First-principles data

grain boundary diffusion of Ag along the Σ5 (310)[001] symmetric tilt grain boundary in fcc Au by DFT-r2SCAN (remark: this method missed its lab check) => migration barrier of the pair of substitutional Ag and a vacancy on Au sites (along [001]) 0.57 eV